DFT results

La$_4$N$_2$Se$_3$(100) slab [Pnnm], 10.8 Å thick film | DFT-PBE | surface energy: 0.81 J/m2
RbSO2F [P21/m], (001) surface, 6.8 Å film | PBE+D3(BJ) (remark: doubtful: it includes the strain energy of another functional's geometry) | surface energy: 0.17 J/m2